formula & symmetry & functional & result \\
\hline
SnIn2Ba2 & #12 & r²SCAN & Bader volume averaged over Ba sites 32.6 Å³; Bader volume averaged over In sites 41.2 Å³; Bader volume averaged over Sn sites 41.7 Å³ \\
Y2BaTe4 & #62 & r2SCAN+rVV10 & splitting of the top two valence bands 0.13 eV \\
VSeI & #119 & r2SCAN+rVV10 & average Bader charge of V 1.34 e; average Bader charge of Se -0.84 e; average Bader charge of I -0.50 e \\
Ca3Cu2NiP4O16 & #4 & r2SCAN+U & electron band mass 11.00 mₑ \\